Simulation summary

Sr3Sc4O9 [R3] | HSE06 | energy of formation -3.36 eV/atom
rock-salt tantalum(IV) carbide | r2SCAN | energy of formation -0.69 eV/atom; vs expt.: formation enthalpy = -143.09 kJ/mol (298 K)
Cu2InBS4 [I-4] | r2SCAN | energy of formation -0.52 eV/atom
Ca2CuIn3 [P3m1] | r2SCAN | energy of formation -0.41 eV/atom
monoclinic tin telluride Sn5Te6 [C2/m] | HSE06 | energy of formation -0.23 eV/atom
monoclinic indium bismuth selenide In3BiSe [P2_1/m] | r2SCAN+rVV10 | energy of formation -0.22 eV/atom
monoclinic Fe-Co compound Fe5Co2 [C2/m] | r2SCAN | energy of formation -0.14 eV/atom
SrCu2O2 [I41/amd], no spin | r2SCAN | energy of formation -1.53 eV/atom
tetragonal MgAg2SiTe4 [I-4] | HSE06 | energy of formation -0.40 eV/atom
monoclinic nickel indium tin selenide NiIn31Sn16Se16 [P2] | r2SCAN+rVV10 | energy of formation -0.26 eV/atom
rhombohedral Ni8Sn7GeB16O48 [R-3] | r2SCAN+U | energy of formation -2.20 eV/atom
monoclinic copper zinc indium sulfide Cu2ZnIn2S5 [Cm] | r2SCAN+rVV10 | energy of formation -0.69 eV/atom
hexagonal Dy-Cu-In compound DyCuIn [P-62m] | r2SCAN | energy of formation -0.51 eV/atom
CuMg14AlO16 [Pmmm] | r2SCANh | energy of formation -2.86 eV/atom
orthorhombic Hf4BN2 [Cmcm] | r2SCAN+rVV10 | energy of formation -1.39 eV/atom
tetragonal Pt-Pb compound PtPb2 [I4/mcm] | r2SCAN | energy of formation -0.17 eV/atom
CaNiF5 [C2/c] | r2SCAN | energy of formation -2.90 eV/atom
orthorhombic Mg-Cu-Al compound MgCu6Al6 [Immm] | r2SCAN | energy of formation -0.22 eV/atom
MnP-type iron monoarsenide | r2SCAN | energy of formation -0.11 eV/atom; vs expt.: formation enthalpy = -43.51 kJ/mol (westerveldite, 298.15 K)
W24Mo7Si [Fm-3m] | r2SCAN | energy of formation 0.01 eV/atom
monoclinic LiAlF4 (lithium aluminum tetrafluoride) [P2_1/c] | r2SCAN+rVV10 | energy of formation -3.69 eV/atom
cubic CuLaO3 | r2SCAN+U | energy of formation -2.25 eV/atom
Sr2NiUO6 [P21/c] | HSEsol | energy of formation -2.95 eV/atom
cubic pyrochlore yttrium digermanate | HSE06 | energy of formation -2.71 eV/atom